crystal, case, theory, remark, result
the reaction CHCCCH2CHC* → CHCCCHCHC* + H* on Rh(211), -, rev-vdW-DF2, not checked against measurements, reaction energy (each species adsorbed separately) -0.10 eV
a bilayer of WSSe (S-W-Se from the bottom) on MoSSe (S-Mo-Se from the bottom) in AbA AcA stacking, "sites lettered from the bottom, anions in capitals, strained to a common lattice", optB86b-vdW, not checked against measurements, electrostatic potential step (vacuum above minus below) 1442.4 mV
the aqueous cleavage of the Si-N bond of Si(NHSiH3)3-NH2 (a cluster model of silicon nitride) by HF with acetic acid, "3 further explicit waters, etchant at 1 mol/L, its parts already together, associative path", ωB97M-V/SMD//B3LYP-D4, this method missed its lab check; the change with temperature is unreliable; ωB97M-V's Si-N barriers are far below those from measured etch rates, "Gibbs energy barrier at 80 °C (largest rise from the reactants or any minimum reached first) 21.9 kJ/mol; log10 of the Eyring rate per bond in s⁻¹ (80 °C, 1 mol/L of preassociated etchant) 9.6"
aluminum nitride (AlN), "O_N–Ga_Al complex, in its lowest form at each charge", HSE06 hybrid DFT, not checked against measurements, "lowest principal value of the elastic dipole (positive if it expands the crystal) (charge -1, Fermi level at the valence band top) 2.9 eV; middle principal value of the elastic dipole (positive if it expands the crystal) (charge -1, Fermi level at the valence band top) 8.8 eV; highest principal value of the elastic dipole (positive if it expands the crystal) (charge -1, Fermi level at the valence band top) 15.3 eV"
interstitially dissolved F at the Σ3 (112)[1-10] symmetric tilt grain boundary in CsCl-type NiAl, 1.24 solute atoms per nm², r2SCAN meta-GGA, -, "shortest F-Al distance 1.75 Å; Bader charge of the F solute -1.04 e; expansion normal to the boundary, relative to the clean one 0.09 Å"
gas-phase dissociation InMe(vinyl) → InMe + C2H3, -, r2SCAN-D4//ωB97X-D3(BJ), not checked against measurements, bond dissociation energy at 0 K 1.40 eV
β-phase Si3N4(0001) covered by 6.0 OH and 6.0 NH per nm², "reaction N-H* + Hf(NMe2)4 → N-Hf(NMe2)3* + HNMe2 (Hf(NMe2)4 = tetrakis(dimethylamido)hafnium) at a full inhibitor layer of bis(dimethylamino)dimethylsilane (bound by SiMe2(NMe2)2 + H* → SiC4H12N* + C2H7N; 2.0 per nm²), less one molecule per cell,, 1.50 nm² cell, gas at 10 Pa", transition-state theory on rev-vdW-DF2//r2SCAN+rVV10, not checked against measurements; an unconfirmed saddle; other bonds change too; the slab has a lower form; with estimated vibrations, log10 of the rate constant of the reaction from the adsorbed state in s⁻¹ (250 °C) -6.4
IrAl(110) slab with Al/Ir termination and an adsorbed layer of Al atoms, 1.02 nm² cell, rev-vdW-DF2, -, work function (11.7 per nm²) 4.43 eV; mean Bader charge per adsorbate (11.7 per nm²) 0.54 e; work function (13.7 per nm²) 4.40 eV; mean Bader charge per adsorbate (13.7 per nm²) 0.46 e; work function (15.6 per nm²) 4.38 eV; mean Bader charge per adsorbate (15.6 per nm²) 0.40 e
"methylated amorphous SiO2 (a model of SiOCH), with 2.8 Si-CH3 and 1.4 OH per nm²", "reaction O-H* + Ru(tmm)(CO)3 → O-Ru(CO)3(tmm·H)* (Ru(tmm)(CO)3 = tricarbonyl(trimethylenemethane)ruthenium) at a full inhibitor layer of butyl(dimethylamino)dimethylsilane (bound by SiMe2(nBu)(NMe2) + H* → SiC6H15* + C2H7N; 0.7 per nm²), 1.45 nm² cell, gas at 10 Pa", transition-state theory on r2SCAN+rVV10, not checked against measurements; a higher saddle may lie on the way; an unconfirmed saddle; one patch of a glass that a learned potential made; the slab may have a lower form; with estimated vibrations, "Arrhenius activation energy of the reaction from the adsorbed state (250 °C) 1.60 eV; log10 of the prefactor of the reaction from the adsorbed state in s⁻¹ (250 °C) 13.1; log10 of the rate constant of the reaction from the adsorbed state in s⁻¹ (250 °C) -2.3; log10 of the reverse rate constant in s⁻¹ (250 °C) 4.7; log10 of the forward rate per site in s⁻¹, ignoring the reverse reaction (250 °C) -10.6"
"Si–Hf pair (neutral atoms, isolated)", "lowest electronic state found, relative to the separate atoms", scalar-relativistic LDA, not checked against measurements, interaction energy (0.6 Å apart) 775.7 eV; interaction energy (0.7 Å apart) 453.2 eV; interaction energy (0.8 Å apart) 282.2 eV
"freestanding Hf0.5Zr0.5O2 membrane with (100) faces and 6 cation layers, derived from the antipolar orthorhombic Pbca polymorph", "indexed on a 10.0 × 5.2 × 5.1 Å cell, Hf and Zr in alternate planes, at -1.5% biaxial strain, bare", one-shot HSE06 on r2SCAN+rVV10 orbitals and geometries, not checked against measurements; the k-mesh can miss a band edge, ionisation energy (face with the higher vacuum level) 8.26 eV; ionisation energy (face with the lower vacuum level) 7.95 eV; electron affinity (face with the higher vacuum level) 3.04 eV; electron affinity (face with the lower vacuum level) 2.72 eV; theoretical band gap (counting any surface states) 5.2 eV
a-In–Ga–Zn–O with cation ratio In:Ga:Zn = 3:1:2, "Ga atom (bonded to 5 O at 1.86 to 2.28 Å), defect-free, quenched sample 2", HSE06 on r2SCAN geometries, such values missed their lab check; a learned potential made the glass, quadrupole coupling C_Q of ⁷¹Ga -17.8 MHz
the gas-phase dissociative ionization e⁻ + ZnMe(nPr) → ZnMe + nPr⁺ (rearranged) + 2 e⁻, -, ωB97M-V//ωB97X-D3(BJ), not checked against measurements, thermochemical threshold energy at 0 K 10.01 eV
the reaction CH3NH* → CH3N* + H* on Al-terminated γ-TiAl(110), -, harmonic transition-state theory on r2SCAN+rVV10//rev-vdW-DF2, the same calculation in rev-vdW-DF2 missed its lab check on barriers; the slab's lower magnetic state isn't used, "log10 of the forward rate constant in s⁻¹ (200 °C) 5.5; log10 of the forward rate constant in s⁻¹ (300 °C) 6.8; log10 of the forward rate constant in s⁻¹ (400 °C) 7.8; log10 of the backward rate constant in s⁻¹ (300 °C, per site at unit coverages) -0.5"
2×1 reconstruction of the clean Ge(001) surface, "reaction C2H2(g) → C2H2* (addition to dangling bonds; one C atom bonds to each site) at neighbouring atoms of two dimers in one row (bare Ge and bare Ge), 2.56 nm² cell", rev-vdW-DF2//r2SCAN+rVV10, r2SCAN+rVV10 missed its lab check on barriers, activation barrier (from the adsorbed state) 0.73 eV; transition-state energy (relative to the separated reactants) 0.32 eV; reverse barrier 0.41 eV
gas-phase dissociative ionization e⁻ + SnCl4(thf) → SnCl3(thf) + Cl⁺ + 2 e⁻, thf: tetrahydrofuran, r2SCAN-D4//ωB97X-D3(BJ), not checked against measurements, thermochemical threshold energy at 0 K 16.39 eV
the gas-phase dissociative ionization e⁻ + WCl5(C2H4) → WCl5⁺ + C2H4 + 2 e⁻, -, B2GP-PLYP-D3(BJ)//ωB97X-D3(BJ), not checked against measurements, thermochemical threshold energy at 0 K 8.81 eV
aqueous cleavage of the Si-O bond of Si(OH)3-OB(OH)3⁻ (a cluster model of borosilicate glass) by water, "3 further explicit waters, in pure water, associative path", ωB97M-V/SMD//B3LYP-D4, this method missed its lab check, electronic energy of the reactant complex relative to the separated reactants -56.6 kJ/mol; electronic energy of the first transition state relative to the separated reactants (Si-O forms and H transfer) 6.4 kJ/mol; electronic energy of the first intermediate relative to the separated reactants (adduct) 3.2 kJ/mol; electronic energy of the second transition state relative to the separated reactants (2 H transfers) 40.7 kJ/mol; electronic energy of the second intermediate relative to the separated reactants (adduct) -21.1 kJ/mol; electronic energy of the third transition state relative to the separated reactants (Si-O breaks) -14.7 kJ/mol
"Lu-substituted AlN in the layered hexagonal phase, kept flat, with Lu at 4.17% cation-site occupancy", "stress-free, one quasi-random Al46Lu2N48 cell", r2SCAN+rVV10, not checked against measurements, lattice constant a 3.315 Å; lattice constant c 4.174 Å
CHNH* → CNH* + H* on the Ni/Si-terminated NiSi(010) surface (lattice parameters b < a < c), -, harmonic transition-state theory on RPBE//rev-vdW-DF2, -, "log10 of the forward rate constant in s⁻¹ (200 °C) 0.2; log10 of the forward rate constant in s⁻¹ (300 °C) 2.4; log10 of the forward rate constant in s⁻¹ (400 °C) 4.0; log10 of the backward rate constant in s⁻¹ (300 °C, per site at unit coverages) 6.9"
substitutional N at the O site in low-density amorphous InGaZnO4 (ρ = 5.24 g/cm³), "at an O site originally bonded to Ga at 1.91 Å, Zn at 1.95 Å, In at 2.17 Å", r2SCAN meta-GGA, "a learned potential made the glass; not checked against measurements, and a related check on crystals missed; one site in one model", "reaction energy of filling the O vacancy (negative if favourable) (from ½N2, charge 0 when empty and -1 when filled, Fermi level at the conduction band minimum) -0.32 eV; reaction energy of filling the O vacancy (negative if favourable) (from ½N2, charge +2 when empty and -1 when filled, Fermi level at the conduction band minimum) -0.85 eV"
the reaction SiHCl* → SiH* + Cl* on Si-terminated IrSi(011) (axes b < a < c), -, harmonic transition-state theory on optB88-vdW//rev-vdW-DF2, "the same calculation in rev-vdW-DF2 missed its lab check on barriers; no saddle, as the path falls straight to the products", "log10 of the forward rate constant in s⁻¹ (200 °C) 8.7; log10 of the forward rate constant in s⁻¹ (300 °C) 9.4; log10 of the forward rate constant in s⁻¹ (400 °C) 9.9; log10 of the backward rate constant in s⁻¹ (300 °C, per site at unit coverages) 9.5"
W(110) with Zr in a quarter of its top layer, -, r2SCAN+rVV10, the added element's arrangement is assumed, work function 4.6 eV
an isolated pair of neutral Sr and Xe atoms, "lowest electronic state found, relative to the separate atoms", scalar-relativistic Hartree-Fock, not checked against measurements, interaction energy (1.4 Å apart) 75.71 eV; interaction energy (1.5 Å apart) 56.54 eV; interaction energy (1.6 Å apart) 42.11 eV; interaction energy (1.8 Å apart) 23.31 eV; interaction energy (2 Å apart) 13.09 eV; interaction energy (2.2 Å apart) 7.414 eV